First-principles data

Calculations on the reaction HCl* → Cl* + H* on N-terminated ε-TaN(10-11) with harmonic transition-state theory on rev-vdW-DF2 (remark: this method missed its lab check on barriers; no saddle, as the path falls straight to the products; a reactant or product has no intact minimum) yield a log10 of the reverse rate constant in s⁻¹ at 300 °C, per site at unit coverages of -9.0.
With hybrid DFT (HSE06), we obtain for the N_Al defect in wurtzite AlN (total magnetic moment 1 μB for q = -3 and 0 μB for q = -4, metastable configuration at q = -3) (remark: an unsure charge correction; one vibration describes it poorly; such barriers missed their lab check, and real ones can be far lower) a height of the crossing point above the initial-state minimum in the configuration coordinate diagram, electron capture at q = -3 of 0.29 eV and a Marcus barrier height for electron trapping at the defect with charge -3 of 0.14 eV.
Calculations on a Zn atom (neighbours O at 1.91, 1.96, 1.99 and 2.05 Å; nearest metal Ga at 3.03 Å; 5.43 Å from the defect) at an O vacancy (charge +1; the missing O was bonded to 2 In and 1 Zn; nearest metals In at 2.1 Å, Zn at 2.5 Å, In at 2.5 Å, Ga at 3.1 Å and Ga at 3.6 Å) in amorphous InGaZnO4 of low density (4.75 g/cm³) with DFT (r2SCAN) (remark: not checked against measurements; a learned potential made the glass; the isotropic part lacks core polarization; this form is never the stable one in HSE06) yield a zinc-67 isotropic hyperfine constant of 11.8 MHz, a smallest-magnitude principal value of the ⁶⁷Zn hyperfine tensor of 11.0 MHz, a ⁶⁷Zn hyperfine principal value (intermediate in magnitude) of 11.3 MHz and a largest-magnitude ⁶⁷Zn A-tensor principal component of 13.1 MHz.
Calculations on Al (space group Fm-3m) with DFT (PBEsol) (remark: not checked against measurements) yield a ballistic conductance per unit area across the (001) plane of 1.54 ×10¹⁵ S/m², a ballistic conductance per unit area across the (110) plane of 1.45 ×10¹⁵ S/m², a ballistic conductance per unit area across the (111) plane of 1.47 ×10¹⁵ S/m² and a mean ballistic G/A, averaged over all planes of 1.49 ×10¹⁵ S/m².
Calculations on the reaction PF2* → PF* + F* on Si-terminated Mo3Si(110) with harmonic transition-state theory on RPBE//rev-vdW-DF2 yield a log10(k1/s⁻¹), forward step, T = 200 °C of 9.2, a log10(k1/s⁻¹), forward step, T = 300 °C of 9.8, a log10(k1/s⁻¹), forward step, T = 400 °C of 10.3 and a log10 of the reverse rate constant in s⁻¹ at 300 °C, per site at unit coverages of 4.8.
Calculations on the gas-phase reaction Zr(CF3)(NMe2)3 → Zr(CF3)(NMe2)2 + NMe2 with a collision-limit estimate on ωB97M(2)//PBE0-D3(BJ) (remark: not checked against measurements; a species has a lower, rearranged form) yield a log10 of an upper bound on the high-pressure rate constant in s⁻¹ at 200 °C of -22.6, a log10 of an upper bound on the high-pressure rate constant in s⁻¹ at 300 °C of -15.1 and a log10 of an upper bound on the high-pressure rate constant in s⁻¹ at 400 °C of -9.8.
Calculations on adsorption structure of WF₆ on bare, non-hydroxylated β-Si₃N₄(0001) (coverage 0.67 per nm², reacted: split into WF4 (on N and Si) and 2 × F (on Si), 2 W-F bonds opened) with r2SCAN+rVV10 (remark: the surface is metastable, as it has a lower form) yield a shortest interfacial W-N bond, adsorbate W to substrate N of 1.72 Å and a shortest interfacial F-Si bond, adsorbate F to substrate Si of 1.58 Å.
Calculations on the gas-phase addition of Si₂H₆ to OsO₄ to form OsO₂(SiH₃O)₂ with PBE0-D3(BJ)//ωB97X-D3(BJ) (remark: not checked against measurements) yield a ΔHr(T = 298 K) of -252.0 kJ mol⁻¹.
Calculations on the gas-phase dissociation MeSH → SMe + H (parent molecule: methanethiol) with B2GP-PLYP-D3(BJ)//ωB97X-D3(BJ) (remark: not checked against measurements) yield a bond dissociation energy at 0 K of 3.55 eV.
With HSE06 on r2SCAN+rVV10 geometries, we obtain for a free-standing (100) film of 6 cation layers cut from polar orthorhombic (Pca21) Hf0.5Zr0.5O2 (polar axis c, Hf and Zr in alternate planes, with 2 HCl taken up on each face per 26 Å² cell) (remark: not checked against measurements; sensitive to the arrangement of H; the k-mesh can miss a band edge) an electron affinity (EA) based on the bulk conduction band edge, on the face with positive polarisation charge of 3.83 eV and an electron affinity χ of the negatively poled surface, referenced to the bulk conduction band minimum of 4.07 eV.
Calculations on Ru in place of one Ir atom 3.8 Å below the Ir(100) surface with r2SCAN+rVV10 on rescaled rev-vdW-DF2 geometries (remark: the same calculation in rev-vdW-DF2 missed its lab check on pure metals; the real surface reconstructs, unlike this one) yield a formation energy of substitutional Ru on the Ir site (referenced to the elemental solids) of -0.12 eV.
With r2SCAN+rVV10//rev-vdW-DF2, we obtain for CH₂CHCHC adsorbed on the Si-terminated TiSi(210) surface (b < c < a) (remark: the same calculation in rev-vdW-DF2 missed its lab check) a formation energy with CH₄(g) and H₂(g) as reference states of 4.69 eV.